DFT results

Formula; Space group; Case; Method; Remark; Result; experimental value
BaFeRhP₂; No. 119; +1% strain applied along the [001] axis; HSE; without LO-TO splitting; top optical phonon 412 cm⁻¹; -
YSc₂In₃Se₆; No. 12; -; r²SCAN; -; theoretical band gap 0.57 eV; -
Lu3HfPd4; Cm; -; r²SCAN+SOC; -; density of states within about 0.4 eV of the Fermi level 0.545 states/eV per atom; -
Pt4S2Se5Te; P3m1; +1.5% biaxial strain in the (0001) plane; rVV10; -; lowest optical phonon at the zone centre (negative if imaginary) 24.27 cm⁻¹; -
Mg₄AgCu; No. 97; -; r²SCAN; -; resistivity times mean free path, ρλ (along c) 12.49 10⁻¹⁶ Ω m²; -
CoSnSi; No. 216; cell parameters taken from CoAlSi; LDA; -; net moment 0.00 μB per atom; -
B₂Al₄AsSb₅; No. 156; applied [0001]–[11̄00] shear of +6.75%; vdW-DF3-opt1; -; lowest optical phonon at the zone centre (negative if imaginary) 29.94 cm⁻¹; -
LaZrCo2Si2; P-3m1; -1% biaxial strain in the (0001) plane; r²SCAN; -; volume 17.5 Å³ per atom; -
BaPtP₂; No. 10; -; HSE; -; energy of formation -1.06 eV per atom; -
CaPbTe2; P4/mmm; -; GGA-PBEsol; -; elastic Debye temperature 201.7 K; -
MnRuBi4; P2/m; -; PBEsol+SOC; not the ground state; net moment 0.39 μB per atom; -
TaVIr2O8; Immm; -1% biaxial strain in the (001) plane; GGA-PBEsol; -; lowest optical phonon at the zone centre (negative if imaginary) 46.80 cm⁻¹; -
zinc-blende GaP; F-43m; -; PET-OMAD-S (machine-learned potential); -; energy of formation -0.40 eV per atom; formation enthalpy = -24.9 kcal/mol, or -0.54 eV/atom (sphalerite, 298 K, from cell with black phosphorus, emf)
Fe₃CoNi₂; No. 123; -; rVV10; -; net moment 1.66 μB per atom; -
Hf₂NbIn; No. 65; -; GGA-PBEsol; -; "density of states within about 0.4 eV of the Fermi level 0.968 states/eV per atom; highest zone-centre vibration of the computed cell 180.5 cm⁻¹"; -
RbKNa₄H₆; No. 12; -; TASK; -; mean electron mass 0.76 electron masses; -
ordered Cd₀.₈Hg₀.₂S₀.₂Te₀.₈; No. 160; -; r²SCAN; -; hole mass (harmonic mean over directions) 0.140 m_e; -
ordered KTa₀.₅Nb₀.₅O₃; No. 8; -; HSE; -; theoretical smallest direct gap 3.571 eV; -
Ru₂RhAl₃; No. 65; -; r²SCAN; -; lowest optical phonon at the zone centre (negative if imaginary) 132.4 cm⁻¹; -
Be₃HgTe₄; No. 215; ε_biax = -1.5% in the (110) plane; GGA-PBEsol; doubtful; static permittivity 11.4; -
BaMgAsBr; P4/nmm; -; LDA; -; theoretical band gap 1.15 eV; -
Ta₆PtAg; No. 200; -; mBEEF; doubtful: the average over energy may be far from the value at the Fermi level itself, and can even change the other way; density of states within about 0.2 eV of the Fermi level 1.047 states/eV per atom; -
Si₇C; No. 121; under 10 GPa; r²SCAN; -; change in volume -7.079 %; -
Ca₂La₄CoNi₃; No. 8; -; LDA; doubtful: it includes the strain energy of another functional's geometry; energy of mixing from CaLa2Ni2 and CaLa2Co2 in the Cmmm structure -5.058 meV/atom; -
CsRbCaBr₄; No. 107; -; r²SCANh; -; theoretical band gap 5.51 eV; -
GaInAsN; No. 156; -; HSE; doubtful: it includes the strain energy of another functional's geometry; energy of formation 0.05 eV per atom; -
Ti₂PtRhCu₂Al₂; No. 115; -; GGA-PBEsol; without LO-TO splitting; top optical phonon 333 cm⁻¹; -
InAl₂NP₂; No. 8; -; HSE; -; "theoretical smallest direct gap 0.834 eV; shear modulus (Hill average) 55.44 GPa; Young's modulus (Hill average) 141.2 GPa; Poisson's ratio (Hill average) 0.274; Vickers hardness (empirical estimate) 8.372 GPa; longitudinal speed of sound in a polycrystal 6.865 km/s"; -
ordered Hf₀.₅Ti₁.₅Pd; No. 99; -; r²SCAN; -; resistivity at 300 K 21.8 μΩ cm; -
Fe₂Si (diiron silicide); No. 164; -; LDA; -; net moment 0.63 μB per atom; -
Mg₂AuGaSe₄; No. 121; -; AM05; -; mean electron mass 0.11 electron masses; -
CsNa₂LaCl₆; No. 146; cell parameters taken from CsNa₂YCl₆; GGA-PBEsol; -; "lowest optical phonon at the zone centre (negative if imaginary) 43.10 cm⁻¹; mean electronic relative permittivity 2.792; long-wavelength refractive index (mean over directions) 1.671; birefringence (extraordinary less ordinary index) -0.012"; -